{"compound": "BaO", "space_group": "#216", "method": "r²SCAN", "volume [Å³ per atom]": 26}
{"compound": "In3Al3As2Sb4", "space_group": "P3m1", "method": "MS0", "volume [Å³ per atom]": 30}
{"compound": "Nb2WMo4", "space_group": "#160", "method": "SevenNet-l3i5 (machine-learned potential)", "volume [Å³ per atom]": 17}
{"compound": "PtSnSeS2", "space_group": "C2/m", "method": "rVV10", "volume [Å³ per atom]": 25}
{"compound": "ordered YSi0.75Ge0.25", "space_group": "#8", "method": "PET-OMat-S (machine-learned potential)", "volume [Å³ per atom]": 22}
{"compound": "CuZnAlSe3", "space_group": "#8", "method": "LDA", "volume [Å³ per atom]": 21}
{"compound": "zinc-blende Sn0.5Ge0.5", "system": "at 0.5 GPa", "method": "PET-OMAD-S (machine-learned potential)", "volume [Å³ per atom]": 28}
{"compound": "TiPd2Sb", "space_group": "P4/mmm", "method": "PET-OMAD-S (machine-learned potential)", "volume [Å³ per atom]": 16}
{"compound": "YCuZn", "space_group": "C2/m", "method": "r²SCAN+rVV10", "volume [Å³ per atom]": 18}
{"compound": "ordered ZrTe0.25Se1.75", "space_group": "#156", "method": "rVV10", "volume [Å³ per atom]": 27}
{"compound": "HfHgS2", "space_group": "#166", "method": "vdW-DF3-opt1", "volume [Å³ per atom]": 26}
{"compound": "Ba2CaTe3", "space_group": "#164", "method": "PET-OMAD-S (machine-learned potential)", "volume [Å³ per atom]": 38}